Simulation summary

MFM capacitor of tetragonal (P4mm) BaTiO3 (001) with its VN(001) top and bottom electrodes shorted, 16 cation planes thick, ending in TiO2 below and BaO above, rock-salt VN strained to fit the film, abrupt single-domain model, polarized toward the top interface
functional: r²SCAN+rVV10
remark: not checked against measurements
out-of-plane strain at the film centre with respect to bulk constrained to the same in-plane lattice: 0.0 %
bulk value of the average out-of-plane cation–anion polar shift: 0.14 Å

a shorted capacitor of polar (Pca21) ZrO2 (001) between Ti-ended TiN(111) electrodes, 8 cation planes thick, rock-salt TiN strained to fit the film, abrupt single-domain model, polarization counted from cubic fluorite, with 1/2 H added for each outermost cation at its top interface, polarized away from the top interface
functional: r²SCAN+rVV10
remark: not checked against measurements
out-of-plane strain at the film centre with respect to bulk constrained to the same in-plane lattice: 0.1 %
bulk value of the average out-of-plane cation–anion polar shift: 0.29 Å